Within r2SCAN ΔSCF on HSE06 geometries, a Si atom (bonded to 2 O at 1.76 to 1.79 Å, 1 C at 1.81 Å and 1 Si at 2.31 Å; 2.6 Å from the defect's centre; 0.8 Å into the amorphous SiO2 from the interface) at Si on C's site (charge +2; 0.3 Å into the 4H-SiC from the interface) in a stack of 4H-SiC(11-20)/SiO2 interface structure (remark: atoms' shifts narrowly missed their lab check; one small model of the interface; includes a wider rearrangement of the stack; atoms move off their sites; the frozen core made Si's shifts 12% too large in test molecules; not converged with the cell's size) is found to have a ΔEB(Si 2p) relative to the same atom in the defect-free system of 1.58 eV. Within DD-PBE0 on HSE06 geometries, Cd on Ga's site next to Zn on Ga's site in wurtzite GaN (P63mc) (charge 0, spin 1, about C1 symmetry, nucleus: Ga with 4 N at 1.94 to 1.95 Å, 4.77 Å from the atom with the most spin) (remark: the isotropic part lacks core polarization) is found to have a Fermi contact term for ⁶⁹Ga of -34.9 MHz and a Ga-69 dipolar hyperfine constant A_dip (A∥ = A_iso + 2A_dip) of 0.60 MHz. Within DD-PBE0 on HSE06 geometries, the Va_O–N_O center in rutile GeO2 (charge 0, spin 1/2, about C2v symmetry, nucleus: Ge with 5 O at 1.83 to 1.87 Å, with the most spin) (remark: this charge is never the stable one; the sign means little, as η is near 1) is found to have a ⁷³Ge quadrupolar coupling constant of 18.4 MHz. The mean spectrum of 64 random O atoms in a-InGaZnO4 cooled at a rate of 3 × 10¹² K/s (without defects, with a broadening of 1 eV, energy calibration based on the measured peak position of ZnO) was studied in LAK with a full core hole on r2SCAN geometries (remark: such values missed their lab check; a learned potential made the glass), where its leading-edge position of the O K-edge XAS at σ_abs = 0.25 Mb equals 532.03 eV, its center of mass of the O K-edge XAS spectrum between 528 and 548 eV equals 538.50 eV and its O K-edge NEXAFS peak energy (sole peak) equals 534.4 eV. Within PBE0-D3(BJ)//ωB97X-D3(BJ), the gas-phase dissociative electron attachment e⁻ + Fe(CO)4(PF3) → Fe(CO)4⁻ + PF3 (remark: not checked against measurements; the double hybrid and the other functionals disagree) is found to have a reaction threshold energy from thermochemistry at 0 K of -0.64 eV. Within r2SCAN on r2SCAN+rVV10 geometries, an isolated (01-11)-oriented La2O3 film with 6 cation layers, taken from the hexagonal P-3m1 structure (Miller indices referred to a 3.9 × 3.9 × 6.1 Å cell, under +2% biaxial strain, clean surfaces) (remark: not checked against measurements) is found to have a surface energy γ (mean of both faces, relative to the equally strained crystal) of 0.78 J m-2, an energy relative to the bulk hexagonal (P-3m1) phase without strain of 237.1 meV per cation, an energy of the equally strained crystal that it was cut from relative to the bulk hexagonal (P-3m1) phase without strain of 5.3 meV per cation and an absolute value of the vacuum-level discontinuity across the film of 0.00 eV. The H_i–Se_P center in zinc-blende InP (ground-state structure at each charge state q) was studied in hybrid DFT (HSE06) (remark: the pair may not be bound), where its charge-state transition level (2+/0) referenced to the VBM equals 0.82 eV, its linear pressure coefficient of ε(+2/0) − E_VBM equals -42 meV/GPa and its pressure coefficient of the depth of the (+2/0) charge transition level below the conduction band edge equals 131 meV/GPa. the product complex of the gas-phase ligand exchange Sc(Me-amd)Cp2 + SiH2Cl2 → ScCp2Cl + SiH2ClN(C(CH3)(NCH3))(CH3) (singlet; Me-amd: N,N'-dimethylacetamidinate) was studied in PBE0-D3(BJ)//ωB97X-D3(BJ) (remark: not checked against measurements), where its enthalpy relative to the separated reactants at 298 K equals -62.5 kJ/mol. Within DD-PBE0 on HSE06 geometries, the Va_Si–Bi_Si center in diamond cubic Si (Fd-3m) (charge -1, spin 1, about C3v symmetry, nucleus: Si with 3 Si at 2.34 to 2.36 Å, with the most spin, mean of 3 alike) is found to have a local spin population from Voronoi analysis of 0.324 electrons. Within dielectric-dependent r2SCAN hybrid on r2SCAN geometries, Mo on Si's site at the Si core of the 90° Shockley partial in SiC (F-43m) (Burgers vector 1/6⟨112⟩, line along ⟨110⟩, glide plane (111), core structure: glide set, with the double-period reconstruction, one defect per 12.3 Å of line) (remark: the same calculation in r2SCAN missed its lab check in Si) is found to have a dislocation binding energy of the defect with charge +1, positive if attractive of 1.02 eV. Within PBEsol on HSE06 geometries, Cu_Hf in hafnon (HfSiO4) (charge -2, spin 1/2, about C2v symmetry, nucleus: Hf with 8 O at 2.01 to 2.30 Å, 3.57 Å from the atom with the most spin, mean of 2 alike) (remark: hardly checked against measurements for such a metal; the isotropic part lacks core polarization) is found to have an isotropic hyperfine coupling constant of ¹⁷⁷Hf of -1.68 MHz and a ¹⁷⁷Hf anisotropic hyperfine parameter b (A∥ = a + 2b) of 0.12 MHz. A Cl atom (bonded to Si, and to Ti of the surface; one of 2 alike) of intact adsorbed SiCl4 on hydroxylated anatase TiO2 (001) facet with 4.7 singly coordinated OH groups per nm² (surface coverage 0.78 nm⁻²) was studied in r2SCAN+rVV10 (remark: the real surface's full reconstruction is left out), where its Cl–Si bond length equals 2.28 Å, its Cl–Ti(surf) bond length equals 2.48 Å and its vertical distance above the highest heavy atom of the adsorbate-free surface equals 0.8 Å. Within DFT (PBEsol), the band of the antisymmetric C-H stretch of CH3 bonded to O (2 modes per cell) at the reacting site before the step OMe* + H* → MeOH (earlier: MeOH dissociates at a bond to H) on Rh(111) with no preadsorbed species (supercell cross-section 1.0 nm²) is found to have an average bond length for the stretching mode of 1.104 Å. a single Ir atom adsorbed on the pristine β-Mo2N(001) surface was studied in transition-state theory on r2SCAN+rVV10 with rev-vdW-DF2's prefactor (remark: this method missed its lab check on barriers; a lower route may have been missed; a lower site may have been missed; the adatom is metastable, as it's lower once it enters or rearranges the surface; the slab's magnetism may be an artefact), where its adatom hop rate per path along the second-easiest diffusion direction at 25 °C equals 2.9e-12 s⁻¹, its adatom hop rate per path along the second-easiest diffusion direction at 100 °C equals 1.5e-07 s⁻¹, its adatom hop rate per path along the second-easiest diffusion direction at 250 °C equals 0.037 s⁻¹ and its adatom hop rate per path along the second-easiest diffusion direction at 400 °C equals 35 s⁻¹. HF* dissociation to F* and H* on the Co/Si-terminated CoSi2(110) surface was studied in r2SCAN+rVV10//rev-vdW-DF2 (remark: not checked against measurements), where its ΔE of reaction with adsorbates at infinite separation equals -1.42 eV. a single Fe adatom at a square-microfacet (A-type) step on the Ag(111) surface was studied in DFT (PBEsol), where its adsorption energy difference between the foot of the step and the terrace (step minus terrace, negative if the step is favored) equals -0.721 eV.